Computed values

a shorted capacitor of polar (Pca21) Hf0.5Zr0.5O2 (001) between Mo(110) electrodes, 10 cation planes thick, ordered alloy, bcc Mo strained to fit the film, abrupt single-domain model, polarization counted from cubic fluorite; LDA on r2SCAN+rVV10 geometries (remark: the same calculation in r2SCAN+rVV10 missed its lab check; includes any change in the interface's bonding); change in electron Schottky barrier height on polarization reversal (P away from minus toward the electrode): 0.18 eV
polar Pca2_1 Hf<sub>0.5</sub>Zr<sub>0.5</sub>O<sub>2</sub>(001) slab between the (110) faces of two tungsten electrodes shorted together, 8 cation planes thick, ordered alloy, bcc W strained to fit the film, abrupt single-domain model, polarization counted from cubic fluorite, with 1 O added for each outermost cation at its top interface, at the top electrode; PBEsol with a finer k-mesh on r2SCAN+rVV10 geometries (remark: the same calculation in r2SCAN+rVV10 missed its lab check; includes any change in the interface's bonding); change in electron Schottky barrier height on polarization reversal (P away from minus toward the electrode): 0.60 eV
a shorted capacitor of polar (Pca21) HfO2 (001) between W(110) electrodes, 8 cation planes thick, bcc W strained to fit the film, abrupt single-domain model, polarization counted from cubic fluorite; PBEsol with a finer k-mesh on r2SCAN+rVV10 geometries (remark: the same calculation in r2SCAN+rVV10 missed its lab check; includes any change in the interface's bonding); change in electron Schottky barrier height on polarization reversal (P away from minus toward the electrode): -0.26 eV
a shorted capacitor of wurtzite AlN (0001) between Cu(111) electrodes, 8 cation planes thick, fcc Cu strained to fit the film, abrupt single-domain model; r2SCAN+rVV10 (remark: this method missed its lab check; includes any change in the interface's bonding); change in electron Schottky barrier height on polarization reversal (P away from minus toward the electrode): 0.39 eV; ferroelectric modulation of the electron barrier height after scaling to a thick film (polarisation away from minus towards the electrode): 0.40 eV; effective screening length λ: 0.013 Å
a shorted capacitor of wurtzite AlN (0001) between W-ended WN(0001) electrodes, 8 cation planes thick, NiAs-type WN strained to fit the film, abrupt single-domain model; RPBE on r2SCAN+rVV10 geometries (remark: the same calculation in r2SCAN+rVV10 missed its lab check; includes any change in the interface's bonding); change in electron Schottky barrier height on polarization reversal (P away from minus toward the electrode): -0.73 eV
(001)-oriented SrVO<sub>3</sub>/P4mm-BaTiO<sub>3</sub>/SrVO<sub>3</sub> heterostructure with SrO-terminated electrodes under short-circuit boundary conditions, 17 cation layers, TiO<sub>2</sub>-terminated, cubic perovskite SrVO<sub>3</sub> strained to match the film, abrupt interfaces, single domain; PBEsol on r2SCAN+rVV10 geometries (remark: the same calculation in r2SCAN+rVV10 missed its lab check; sensitive to spin; carriers spilled into the film in r2SCAN+rVV10, so barriers and fields reflect a pinned band edge, not the interface; includes any change in the interface's bonding); change in electron Schottky barrier height on polarization reversal (P away from minus toward the electrode): 0.54 eV
(001)-oriented SrRuO<sub>3</sub>/P4mm-BaTiO<sub>3</sub>/SrRuO<sub>3</sub> heterostructure with RuO<sub>2</sub>-terminated electrodes under short-circuit boundary conditions, 25 cation layers, BaO-terminated, cubic perovskite SrRuO<sub>3</sub> strained to match the film, abrupt interfaces, single domain; RPBE on r2SCAN+rVV10 geometries (remark: the same calculation in r2SCAN+rVV10 missed its lab check; sensitive to spin; a band edge is near the Fermi level in r2SCAN+rVV10, so carriers may spill into the film; includes any change in the interface's bonding); change in electron Schottky barrier height on polarization reversal (P away from minus toward the electrode): 0.84 eV
a shorted capacitor of tetragonal (P4mm) BaTiO3 (001) between TiN(001) electrodes, 16 cation planes thick, ending in TiO2 below and BaO above, rock-salt TiN strained to fit the film, abrupt single-domain model, at the top electrode; spin-polarized r2SCAN+rVV10 on geometries relaxed without spin (remark: the same calculation in r2SCAN+rVV10 missed its lab check; the electrode is strained by up to 6.1%; carriers spilled into the film in r2SCAN+rVV10, so barriers and fields reflect a pinned band edge, not the interface; rough, as the potential in the film isn't linear; includes any change in the interface's bonding); change in electron Schottky barrier height on polarization reversal (P away from minus toward the electrode): -0.28 eV
a shorted capacitor of tetragonal (P4mm) PbTiO3 (001) between Pt(001) electrodes, 17 cation planes thick, ending in TiO2, fcc Pt strained to fit the film, abrupt single-domain model; LDA on r2SCAN+rVV10 geometries (remark: the same calculation in r2SCAN+rVV10 missed its lab check; a band edge may be pinned at the Fermi level; includes any change in the interface's bonding); change in electron Schottky barrier height on polarization reversal (P away from minus toward the electrode): 0.48 eV
(0001)-oriented wurtzite AlN between shorted (001)-oriented rhodium electrodes, 8-cation-layer film, fcc Rh electrodes strained to the film's lattice, monodomain, sharp interfaces; PBEsol on r2SCAN+rVV10 geometries (remark: the same calculation in r2SCAN+rVV10 missed its lab check; includes any change in the interface's bonding); change in electron Schottky barrier height on polarization reversal (P away from minus toward the electrode): 0.07 eV
a shorted capacitor of polar (Pca21) Hf0.5Zr0.5O2 (111) between Ru(0001) electrodes, 6 cation planes thick, ordered alloy, hcp Ru strained to fit the film, abrupt single-domain model, polarization counted from cubic fluorite; TASK on r2SCAN+rVV10 geometries (remark: the same calculation in r2SCAN+rVV10 missed its lab check; includes any change in the interface's bonding); change in electron Schottky barrier height on polarization reversal (P away from minus toward the electrode): -0.22 eV
a shorted capacitor of tetragonal (P4mm) BaTiO3 (001) between Pt(001) electrodes, 17 cation planes thick, ending in BaO, at -3% biaxial strain, fcc Pt strained to fit the film, single domain; PBEsol on r2SCAN+rVV10 geometries (remark: the same calculation in r2SCAN+rVV10 missed its lab check; an interface reacted; includes any change in the interface's bonding); change in electron Schottky barrier height on polarization reversal (P away from minus toward the electrode): -0.29 eV
(0001)-oriented wurtzite Al<sub>0.67</sub>Sc<sub>0.33</sub>N between shorted (111)-oriented platinum electrodes, 8 cation planes thick, ordered alloy with zigzag chains of the rarer cation, fcc Pt strained to fit the film, abrupt single-domain model, with 1/3 N removed and 1/3 O added for each outermost cation at its top interface, at the bottom electrode; LDA on r2SCAN+rVV10 geometries (remark: the same calculation in r2SCAN+rVV10 missed its lab check; includes any change in the interface's bonding); change in electron Schottky barrier height on polarization reversal (P away from minus toward the electrode): -0.36 eV
a shorted capacitor of polar (Pca21) HfO2 (001) between NiO2-ended LaNiO3(001) electrodes, 8 cation planes thick, cubic perovskite LaNiO3 strained to fit the film, abrupt single-domain model, polarization counted from cubic fluorite; r2SCAN+rVV10 (remark: this method missed its lab check; the electrode is strained by up to 6.6%; an electrode reconstructed; a band edge is near the Fermi level in r2SCAN+rVV10, so carriers may spill into the film; includes any change in the interface's bonding); change in electron Schottky barrier height on polarization reversal (P away from minus toward the electrode): 0.37 eV; ferroelectric modulation of the electron barrier height after scaling to a thick film (polarisation away from minus towards the electrode): 0.39 eV; effective screening length λ: 0.032 Å
(001)-oriented SrMoO<sub>3</sub>/P4mm-KNbO<sub>3</sub>/SrMoO<sub>3</sub> heterostructure with MoO<sub>2</sub>-terminated electrodes under short-circuit boundary conditions, 17 cation layers, KO-terminated, cubic perovskite SrMoO<sub>3</sub> strained to match the film, abrupt interfaces, single domain; LDA on r2SCAN+rVV10 geometries (remark: the same calculation in r2SCAN+rVV10 missed its lab check; sensitive to the k-mesh; carriers spilled into the film in r2SCAN+rVV10, so barriers and fields reflect a pinned band edge, not the interface; includes any change in the interface's bonding); change in electron Schottky barrier height on polarization reversal (P away from minus toward the electrode): 0.40 eV
(0001)-oriented wurtzite GaN between shorted (111)-oriented platinum electrodes, 8-cation-layer film, fcc Pt electrodes strained to the film's lattice, monodomain, sharp interfaces; r2SCAN+rVV10 (remark: this method missed its lab check; includes any change in the interface's bonding); change in electron Schottky barrier height on polarization reversal (P away from minus toward the electrode): -0.11 eV; ferroelectric modulation of the electron barrier height after scaling to a thick film (polarisation away from minus towards the electrode): -0.11 eV; effective screening length λ: -0.004 Å
a shorted capacitor of tetragonal (P4mm) BaTiO3 (001) between O-ended RuO2(110) electrodes, 11 cation planes thick, ending in TiO2, rutile RuO2 strained to fit the film, abrupt single-domain model; PBEsol with a finer k-mesh on r2SCAN+rVV10 geometries (remark: the same calculation in r2SCAN+rVV10 missed its lab check; sensitive to spin; includes any change in the interface's bonding); change in electron Schottky barrier height on polarization reversal (P away from minus toward the electrode): 0.04 eV
polar tetragonal (P4mm) PbZr<sub>0.5</sub>Ti<sub>0.5</sub>O<sub>3</sub>(001) slab between the (001) faces of two short-circuited copper electrodes, 17 cation planes thick, ending in PbO, ordered alloy, fcc Cu strained to fit the film, single domain; RPBE on r2SCAN+rVV10 geometries (remark: the same calculation in r2SCAN+rVV10 missed its lab check; an interface reacted; includes any change in the interface's bonding); change in electron Schottky barrier height on polarization reversal (P away from minus toward the electrode): 0.13 eV
short-circuited Ru(0001)/wurtzite GaN(0001)/Ru(0001) capacitor, 8 cation planes thick, hcp Ru strained to fit the film, abrupt single-domain model; PBEsol with a finer k-mesh on r2SCAN+rVV10 geometries (remark: the same calculation in r2SCAN+rVV10 missed its lab check; includes any change in the interface's bonding); change in electron Schottky barrier height on polarization reversal (P away from minus toward the electrode): -0.47 eV
a shorted capacitor of wurtzite AlN (0001) between W(110) electrodes, 8 cation planes thick, bcc W strained to fit the film, abrupt single-domain model; RPBE on r2SCAN+rVV10 geometries (remark: the same calculation in r2SCAN+rVV10 missed its lab check; includes any change in the interface's bonding); change in electron Schottky barrier height on polarization reversal (P away from minus toward the electrode): -0.84 eV
capacitor at V = 0 (film: wurtzite GaN (0001), both electrodes: TaN (111) with Ta termination), film: 8 cation layers, single domain, electrodes: rock-salt TaN strained to film; RPBE on r2SCAN+rVV10 geometries (remark: the same calculation in r2SCAN+rVV10 missed its lab check; an interface reacted; a band edge is near the Fermi level in r2SCAN+rVV10, so carriers may spill into the film; includes any change in the interface's bonding); change in electron Schottky barrier height on polarization reversal (P away from minus toward the electrode): 0.44 eV
a shorted capacitor of tetragonal (P4mm) PbTiO3 (001) between VN(001) electrodes, 17 cation planes thick, ending in PbO, rock-salt VN strained to fit the film, abrupt single-domain model; RPBE on r2SCAN+rVV10 geometries (remark: the same calculation in r2SCAN+rVV10 missed its lab check; the electrode is strained by up to 5.3%; carriers spilled into the film in r2SCAN+rVV10, so barriers and fields reflect a pinned band edge, not the interface; includes any change in the interface's bonding); change in electron Schottky barrier height on polarization reversal (P away from minus toward the electrode): -0.06 eV
a shorted capacitor of polar (Pca21) HfO2 (001) between RuAl(110) electrodes, 8 cation planes thick, CsCl-type RuAl strained to fit the film, abrupt single-domain model, polarization counted from cubic fluorite; PBEsol with a finer k-mesh on r2SCAN+rVV10 geometries (remark: the same calculation in r2SCAN+rVV10 missed its lab check; includes any change in the interface's bonding); change in electron Schottky barrier height on polarization reversal (P away from minus toward the electrode): -0.41 eV
a shorted capacitor of polar (Pca21) Hf0.5Zr0.5O2 (001) between B-ended TiB2(0001) electrodes, 8 cation planes thick, ordered alloy, AlB2-type TiB2 strained to fit the film, abrupt single-domain model, polarization counted from cubic fluorite; TASK on r2SCAN+rVV10 geometries (remark: the same calculation in r2SCAN+rVV10 missed its lab check; includes any change in the interface's bonding); change in electron Schottky barrier height on polarization reversal (P away from minus toward the electrode): -0.73 eV
a shorted capacitor of polar (Pca21) HfO2 (001) between Ta-ended TaC(111) electrodes, 8 cation planes thick, rock-salt TaC strained to fit the film, abrupt single-domain model, polarization counted from cubic fluorite; TASK on r2SCAN+rVV10 geometries (remark: the same calculation in r2SCAN+rVV10 missed its lab check; includes any change in the interface's bonding); change in electron Schottky barrier height on polarization reversal (P away from minus toward the electrode): -0.65 eV
MFM capacitor of tetragonal (P4mm) BaTiO<sub>3</sub> (001) with its TiC(001) top and bottom electrodes shorted, 17 cation planes thick, ending in BaO, rock-salt TiC strained to fit the film, abrupt single-domain model; r2SCAN+rVV10 (remark: this method missed its lab check; the electrode is strained by up to 8.2%; carriers spilled into the film in r2SCAN+rVV10, so barriers and fields reflect a pinned band edge, not the interface; includes any change in the interface's bonding); change in electron Schottky barrier height on polarization reversal (P away from minus toward the electrode): -0.31 eV; ferroelectric modulation of the electron barrier height after scaling to a thick film (polarisation away from minus towards the electrode): -0.29 eV; effective screening length λ: -0.037 Å
a shorted capacitor of wurtzite Al0.75Y0.25N (0001) between Si-ended CoSi2(111) electrodes, 8 cation planes thick, ordered alloy with zigzag chains of the rarer cation, fluorite-type CoSi2 strained to fit the film, abrupt single-domain model; r2SCAN+rVV10 (remark: this method missed its lab check; an electrode reconstructed; includes any change in the interface's bonding); change in electron Schottky barrier height on polarization reversal (P away from minus toward the electrode): -0.58 eV; ferroelectric modulation of the electron barrier height after scaling to a thick film (polarisation away from minus towards the electrode): -0.56 eV; effective screening length λ: -0.022 Å
short-circuited Ag(111)/Hf<sub>0.5</sub>Zr<sub>0.5</sub>O<sub>2</sub>(111)/Ag(111) capacitor with the film in the ferroelectric Pca2_1 phase, single-domain ordered-alloy film of 6 cation layers, abrupt interfaces, fcc-Ag coherently strained to the film, cubic fluorite as the polarization reference; PBEsol on r2SCAN+rVV10 geometries (remark: the same calculation in r2SCAN+rVV10 missed its lab check; the electrode is strained by up to 6.6%; an electrode reconstructed; includes any change in the interface's bonding); change in electron Schottky barrier height on polarization reversal (P away from minus toward the electrode): 0.65 eV
polar Pca2_1 Hf<sub>0.5</sub>Zr<sub>0.5</sub>O<sub>2</sub>(001) slab between the (111) faces of two iridium electrodes shorted together, single-domain ordered-alloy film of 8 cation layers, abrupt interfaces, fcc-Ir coherently strained to the film, cubic fluorite as the polarization reference; TASK on r2SCAN+rVV10 geometries (remark: the same calculation in r2SCAN+rVV10 missed its lab check; the electrode is strained by up to 6.7%; includes any change in the interface's bonding); change in electron Schottky barrier height on polarization reversal (P away from minus toward the electrode): -0.15 eV
a shorted capacitor of polar (Pca21) HfO2 (001) between N-ended TaN(111) electrodes, 8 cation planes thick, rock-salt TaN strained to fit the film, abrupt single-domain model, polarization counted from cubic fluorite; LDA on r2SCAN+rVV10 geometries (remark: the same calculation in r2SCAN+rVV10 missed its lab check; an electrode reconstructed; includes any change in the interface's bonding); change in electron Schottky barrier height on polarization reversal (P away from minus toward the electrode): -1.38 eV
short-circuited Ru(0001)/wurtzite AlN(0001)/Ru(0001) capacitor, 8 cation planes thick, hcp Ru strained to fit the film, abrupt single-domain model; LDA on r2SCAN+rVV10 geometries (remark: the same calculation in r2SCAN+rVV10 missed its lab check; sensitive to the k-mesh; includes any change in the interface's bonding); change in electron Schottky barrier height on polarization reversal (P away from minus toward the electrode): -0.17 eV
short-circuited RhAl(110)/wurtzite AlN(0001)/RhAl(110) capacitor, monodomain ferroelectric 8 cation layers thick, CsCl-type RhAl constrained to its in-plane lattice, abrupt interfaces; LDA on r2SCAN+rVV10 geometries (remark: the same calculation in r2SCAN+rVV10 missed its lab check; the electrode is strained by up to 6.4%; sensitive to the k-mesh; includes any change in the interface's bonding); change in electron Schottky barrier height on polarization reversal (P away from minus toward the electrode): 0.20 eV